Simulation summary

According to PBEsol on HSE06 geometries, V_Zn in wurtzite ZnO (P63mc) (charge 0, spin 1, about Cs symmetry, nucleus: Zn with 4 O at 1.93 to 2.01 Å, 2.01 Å from the atom with the most spin, mean of 2 alike) has a CQ(⁶⁷Zn) of 8.57 MHz and a spin density integrated over the atom's Voronoi cell of 0.018 electrons.

According to r²SCAN-D4//ωB97X-D3(BJ), the gas-phase dissociative ionization e⁻ + GaCl2(NEt2) → GaCl(NEt2) + Cl⁺ + 2 e⁻ (remark: not checked against measurements) has a thermochemical threshold at 0 K of 17.30 eV.